DFT results

a Sc$_2$Te$_3$(001)/Ag$_3$PS$_4$(100) heterostructure was studied in r²SCAN+rVV10 with HSE06 band edges, where its valence offset (film less substrate) equals 2.34 eV and its conduction offset (film less substrate) equals 0.377 eV.

P-3m1 SnS2(0001) on R-3m Bi2Se3(0001) was studied in r²SCAN+rVV10 with HSE06 band edges, where its valence offset (film less substrate) equals -1.37 eV and its conduction offset (film less substrate) equals 0.692 eV.